Calculated properties

the gas-phase dissociative electron attachment e⁻ + IrCp(chd) → IrCp⁻ + chd (chd: 1,3-cyclohexadiene) was studied in ωB97M-V//ωB97X-D3(BJ) (remark: not checked against measurements), where its thermodynamic threshold (T = 0 K) equals 3.67 eV.